First-principles data

alpha-cristobalite SiO₂ (101) surface carrying 4.9 × 10¹⁴ single silanols/cm², loss peak (mostly the O-H stretch of weakly hydrogen-bonded OH bonded to Si; the higher in wavenumber of 2 such) in the infrared difference spectrum (after less before, reacting groups only, field normal to the surface, 20 cm-1 line width) of the step O-HfCl3* + glycol → O-HfCl2(OCH2CH2OH)* + HCl (earlier: HfCl4 binds at O-H and loses Cl as HCl), supercell cross-section 1.6 nm² / r2SCAN+rVV10 (remark: not checked against measurements; the product may have lower forms) / IR intensity loss per cell (equivalent single line of the same peak height): 58 km/mol